polar o-ZrO2 with 6.25% of the cations replaced by Ti (coherent with the (111) plane of the polar phase at +3% biaxial strain, in its own most stable orientation, one SQS supercell (Zr30Ti2O64)) was studied in r²SCAN+rVV10 (remark: not checked against measurements; the best-oriented polar phase is strongly distorted), where its minimum pseudocubic lattice parameter equals 5.102 angstrom, its length of the middle pseudocubic axis equals 5.106 angstrom and its maximum pseudocubic lattice parameter equals 5.349 angstrom. Within r²SCAN+rVV10, the non-polar Pbcn phase of Hf0.5Zr0.5O2 (coherent with the (001) plane of the polar phase at 0% biaxial strain, in its own most stable orientation, one SQS supercell (Hf16Zr16O64)) (remark: not checked against measurements) is found to have a minimum pseudocubic lattice parameter of 5.040 angstrom, a length of the middle pseudocubic axis of 5.250 angstrom and a maximum pseudocubic lattice parameter of 5.610 angstrom.